DFT results

With HSE06, we obtain for the H(i)–Y(Hf) pair in monoclinic HfO2 (charge -1, spin 1/2, about C1 symmetry, nucleus: Hf with 7 O at 2.04 to 2.26 Å, 5.64 Å from the atom with the most spin) (remark: hardly checked against measurements for such a metal; this charge is never the stable one; the orbital term is left out, and may be large; the isotropic part lacks core polarization) a ¹⁷⁷Hf HFC principal value Aii (lowest in magnitude) of 15.3 MHz, a ¹⁷⁷Hf HFC principal value Aii (second largest in magnitude) of 16.3 MHz and a hafnium-177 hyperfine interaction tensor eigenvalue farthest from zero of 16.7 MHz.